Calculations on TaZrY₂As₂ (Immm, no. 71) with r²SCAN yield a DOS within ~0.4 eV of EF of 0.728 states/eV per atom, a maximum zone-centre vibrational frequency of the computational cell of 238.6 cm⁻¹ and an energy relative to the composition-weighted average of YZrAs and YTaAs in their I4/mmm forms of 18.19 meV per atom.
With GGA-PBEsol, we obtain for ordered MgTe₀.₇₅Se₀.₂₅ (Pm-3m, no. 221) an atomic volume of 24.5 Å3/atom.
With LDA (VWN), we obtain for Nb₄N₅ (I4/m, no. 87) a DOS within ~0.2 eV of EF of 0.218 states/eV per atom.
With mBEEF, we obtain for LaLuCN2O2 (P3m1) an atomic volume of 14.9 Å3/atom.